V + Cu system (two neutral atoms in free space), collision: head-on, energy: CM frame, electronic state: lowest found / scalar-relativistic PBE0 (remark: not checked against measurements) / distance of closest approach at 1 eV: 1.782 Å / distance of closest approach at 3 eV: 1.641 Å / distance of closest approach at 10 eV: 1.411 Å / distance of closest approach at 30 eV: 1.182 Å / distance of closest approach at 100 eV: 0.934 Å / distance of closest approach at 300 eV: 0.715 Å
H + Y system (two neutral atoms in free space), collision: head-on, energy: CM frame, electronic state: lowest found / scalar-relativistic ωB97M-V (remark: not checked against measurements) / distance of closest approach at 1000 eV: 0.1792 Å / distance of closest approach at 3000 eV: 0.0947 Å
Sc + Mn system (two neutral atoms in free space), collision: head-on, energy: CM frame, electronic state: lowest found / scalar-relativistic ωB97M-V (remark: not checked against measurements) / distance of closest approach at 3000 eV: 0.3339 Å
Lu + Hf system (two neutral atoms in free space), collision: head-on, energy: CM frame, electronic state: lowest found / scalar-relativistic ωB97M-V (remark: not checked against measurements; lacks spin-orbit coupling, which matters here) / distance of closest approach at 1 eV: 2.105 Å / distance of closest approach at 3 eV: 1.963 Å / distance of closest approach at 10 eV: 1.709 Å / distance of closest approach at 30 eV: 1.465 Å / distance of closest approach at 100 eV: 1.195 Å